Simulation summary

Formula	Space group	Functional	Mean atoms-in-molecules (AIM) charge on Zr [e]	Mean atoms-in-molecules (AIM) charge on As [e]	Mean atoms-in-molecules (AIM) charge on Se [e]
ZrAs₂Se	P4mm	r2SCAN+rVV10	1.79	-0.34	-1.11